DFT results

[CHGNet 0.3.0 (machine-learned potential)] TaTi in Cmmm, orthorhombic, +2.4% uniaxial strain parallel to [100]: softest optical mode frequency at q = 0 (negative if unstable) = 70.78 cm^-1
[HSE06@PBE] Sn2PtS5Se in Cm, +2% biaxial strain in the (100) plane: theoretical electronic band gap = 1.49 eV